one Hf atom on free-standing monolayer GaS with one S vacancy in the upper face, at its deepest site by r²SCAN+rVV10 (remark: a lower state that displaces an atom of the sheet isn't counted) → h above the central plane of the sheet 0.13 Å, atoms-in-molecules (AIM) charge on Hf 1.33 e, minimum Hf–S separation 2.72 Å